DFT results

formula; symmetry; system; method; remark; result
PtGeTe; P213; -; DFT-LDA; doubtful: it includes the strain energy of another functional's geometry; E_f -0.47 eV per atom
CrSCl; -; sheet, two layers, turned 180°, Cl over Cr; DFT-LDA; -; maximum atom-resolved spin moment 2.752 Bohr magnetons
PbSnTe2; P-3m1; SL with (m, n) = (1, 1); r2SCAN+rVV10; -; DOS near E_F (about ±0.4 eV) 0.120 states/eV per atom
HoOH; F-43m; -; PBEsol+SOC; -; "maximum atom-resolved spin moment 3.708 Bohr magnetons; maximum absolute local orbital moment 3.271 Bohr magnetons"